Formula & Symmetry & Method & Remark & Formation energy [eV/atom] \\
\hline
monoclinic C10H8N3O6V & C2 & r²SCAN+D3(BJ) & - & -0.62 \\
monoclinic Al5Cu2Co2Pt & C2/m & TM & doubtful: it includes the strain energy of another functional's geometry & -0.43 \\